First-principles data

Ruddlesden-Popper Sr₃Mo₂O₇ (space group I4/mmm), (001) facet / r2SCAN meta-GGA / γ_surf: 0.84 J m-2
GdCo2Ni2B (space group Cmmm), (221) surface / r2SCAN meta-GGA / γ_surf: 2.08 J m-2
SnNbO₄ (space group Cm), (101̄) facet / r2SCAN meta-GGA / γ_surf: 0.61 J m-2
La₂FeGaO₆ (space group P2₁/c), (012) facet / r²SCAN+U / γ_surf: 1.32 J m-2
Cd₂SnAs₄ (space group Pnma), (102) facet / r2SCAN meta-GGA / γ_surf: 0.51 J m-2
Zr2Co21B6 (space group Fm-3m), (110) surface / r2SCAN meta-GGA / γ_surf: 2.66 J m-2
Ti6CN (space group P-31c), (2-1-12) surface / r2SCAN meta-GGA / γ_surf: 2.21 J m-2
ErPt₅ (space group P6/mmm), (213̄0) facet / r2SCAN meta-GGA / γ_surf: 1.66 J m-2